First-principles data

Compound & Case & Functional & Remark & Initial-state O 1s binding-energy shift (relative to its element's mean in the defect-free film) [eV] & Initial-state O 1s binding-energy shift (relative to the same atom without the defect) [eV] \\
\hline
amorphous InGaZnO4 & O atom (bonded to 2 In and 2 Ga; 3.97 Å from the defect) at an O vacancy (charge +2; the missing O was bonded to 2 In and 1 Zn; nearest metals Zn at 2.1 Å, In at 2.2 Å, In at 2.4 Å, Ga at 3.1 Å and Ga at 3.4 Å) & r2SCAN meta-GGA & not checked against measurements; a learned potential made the glass; without the cell's charged background, about 0.2 eV higher per unit of positive charge; with the core hole its sign may differ & -0.07 & 0.01 \\